monoclinic ZrO2 [P21/c], Nb on Zr's site next to interstitial O, charge 0, spin 1/2, about C1 symmetry, nucleus: Zr with 7 O at 2.06 to 2.30 Å, 3.13 Å from the atom with the most spin by HSE06 (remark: this charge is never the stable one; the isotropic part is numerically unsure by about 3 MHz; the isotropic part lacks core polarization) => ⁹¹Zr Fermi contact term A_iso 6.30 MHz